Computed values

LDA run on Cd3S2Te (space group I4/mmm) finished: E_form = -0.43 eV per atom
MACE-MPA-0 (machine-learned potential) run on GaAlN2 (space group P2/m) finished: E_form = -0.62 eV per atom
LDA run on CoPt2RuSi4 (space group Pm) (remark: doubtful: it includes the strain energy of another functional's geometry) finished: E_form = -0.70 eV per atom
PBE+U run on Ca4MnFe8O17 (space group C2) finished: E_form = -2.18 eV per atom
PET-MAD-S 1.6 (machine-learned potential) run on Pb2SSe (space group C2/m) finished: E_form = -0.69 eV per atom
PBE run on Co4HfZrSi4 (space group Cmmm) (remark: doubtful: it includes the strain energy of another functional's geometry) finished: E_form = -0.78 eV per atom
PBE run on Co2Pd (space group P-3m1) finished: E_form = 0.08 eV per atom
PET-OMat-S (machine-learned potential) run on InGaPSb (space group Pmm2) finished: E_form = -0.15 eV per atom